DFT results

crystal, symmetry, method, N_d(E_F) of Dy [per eV per Dy atom]
Dy4MgBi5, P-3m1, r2SCAN, 0.18